Formula & System & Functional & Result \\
\hline
centrosymmetric orthorhombic (Pbcn) Hf$_{0.5}$Zr$_{0.5}$O$_{2}$ with Ga dopants on 12.5% and Nb dopants on 12.5% of the metal sites & stress-free, one quasi-random Hf12Zr12Ga4Nb4O64 cell & r²SCAN+rVV10 & mean Bader charge of Ga 2.04 e; mean Bader charge of Hf 2.73 e; mean Bader charge of Zr 2.70 e; mean Bader charge of Nb 2.89 e; mean Bader charge of O -1.33 e \\
Ga-doped m-ZrO$_{2}$ (P21/c), 6.25 cat% Ga, with 1.56% compensating O vacancies & clamped to the polar phase's (001) plane at -1% biaxial strain, in its own lowest orientation, one quasi-random Zr30Ga2O63 cell & r²SCAN+rVV10 & mean Bader charge of Ga 2.00 e; mean Bader charge of Zr 2.68 e; mean Bader charge of O -1.34 e \\
rock salt GaN with Ca on 25% of the cation sites and Ta on 12.5% of the cation sites & stress-free, one quasi-random Ga30Ca12Ta6N48 cell & r²SCAN+rVV10 & mean Bader charge of Ga 1.61 e; mean Bader charge of Ta 2.60 e; mean Bader charge of Ca 1.46 e; mean Bader charge of N -1.70 e \\
wurtzite GaN with La on 25% of the cation sites & stress-free, one quasi-random Ga36La12N48 cell & r²SCAN+rVV10 & mean Bader charge of Ga 1.61 e; mean Bader charge of La 1.84 e; mean Bader charge of N -1.67 e \\